Calculated properties

Compound & Theory & Energy referenced to the starting point [eV] \\
\hline
Si: silicon with 2 O and 1 Si added, structure 555e7c & PBEsol & -0.48 \\